Simulation summary

NdOs3IrSb12 [R-3]; r2SCAN (remark: 4f levels left out); computed band gap: 0.27 eV
CuNi3O4 [No. 91]; r²SCAN+U+rVV10; computed band gap: 1.09 eV
ZnIn3AsSe4 [No. 160]; an optimally tuned hybrid with spin-orbit coupling; computed band gap: 2.14 eV
BeWN2 [No. 186]; HSE06; computed band gap: 1.88 eV